[LDA on r²SCAN+rVV10 geometries] a free-standing (100) film of 6 cation layers cut from polar orthorhombic (Pca21) ZrO2, polar axis c, 1×2 cell, bare, doped with 1 Ba for Zr and 1 O vacancy per 51 Å² cell, dopants in the outermost cation layer (remark: not checked against measurements; the doped film is only metastable): doping energy per Ba atom, rock-salt BaO source and m-ZrO2 sink = -1.478 eV per Ba, change in the vacuum level difference across the slab relative to the undoped slab (surface closer to the dopants minus surface farther away) = -1.67 eV